Computed values

CrCs2PS5 (space group P2_1/m) was studied in r²SCAN+rVV10, where its density equals 3.15 g/cm³, its energy above competing phases equals 86 meV/atom and its cohesive energy equals 3.70 eV/atom.
CaSiZn (space group Pnma) was studied in LAK, where its density equals 3.69 g/cm³, its energy above competing phases equals 35 meV/atom and its states at Fermi level equals 0.11 per eV per atom.
Within DFT (r2SCAN), Ga2Ge4Mn6Zr (space group P6/mmm) is found to have a density of 7.62 g/cm³, an energy above competing phases of 59 meV/atom, a cohesive energy of 3.81 eV/atom and a states at Fermi level of 0.42 per eV per atom.
NiO4Te (space group I4_1md) was studied in PBE+U, where its density equals 6.01 g/cm³ and its states at Fermi level equals 0.02 per eV per atom.
Cu2B3S4 (space group C2/m) was studied in DFT (r2SCAN), where its density equals 3.94 g/cm³ and its cohesive energy equals 4.49 eV/atom.
Within r²SCAN+U, CrNb2O6 (space group P42/mnm) is found to have a density of 5.52 g/cm³.
Within DFT (r2SCAN), Li2Co2(PO4)(P2O7) (space group P1) is found to have a density of 3.01 g/cm³, an energy above competing phases of 29 meV/atom and a cohesive energy of 5.13 eV/atom.
Within DFT (r2SCAN), Pt2RhSc (space group P4/mmm) is found to have a density of 14.51 g/cm³, an energy above competing phases of -21 meV/atom, a cohesive energy of 6.19 eV/atom and a states at Fermi level of 0.77 per eV per atom.